Calculated properties

K₂SO₃ [P3̄m1], p-type transport by HSE06 + SOC (remark: The holes are so heavy that they may hop rather than move in bands, which the calculation assumes) → thermoelectric power at room temperature and a carrier density of 1e+18 cm⁻³ 742 uV/K, thermoelectric power at room temperature and a carrier density of 1e+19 cm⁻³ 544 uV/K, thermoelectric power at room temperature and a carrier density of 1e+20 cm⁻³ 346 uV/K, thermoelectric power at room temperature and a carrier density of 1e+21 cm⁻³ 157 uV/K
Sb3SeS3 [P-1], electrons by HSE06 + SOC → thermoelectric power at room temperature and a carrier density of 1e+18 cm⁻³ -1 uV/K, thermoelectric power at room temperature and a carrier density of 1e+19 cm⁻³ -1 uV/K, thermoelectric power at room temperature and a carrier density of 1e+20 cm⁻³ -1 uV/K, thermoelectric power at room temperature and a carrier density of 1e+21 cm⁻³ 0 uV/K
Lu₂GeO₅ [Pnma], 300 K by r2SCAN → cubic-to-harmonic force ratio in percent at classical thermal displacements 14, 100 × τ_4ph⁻¹/τ_total⁻¹ for heat-carrying modes 3, coherences' conductivity κC as a percentage of total lattice thermal conductivity 5
ordered Hg₀.₂Cd₀.₈O [C2/m] by r2SCAN → E_form -1.05 eV per atom